First-principles data

compound, symmetry, case, theory, work function [eV]
Y2AuZn, Fm-3m, "(110) surface, 5.0 Å film", r²SCAN, 3.48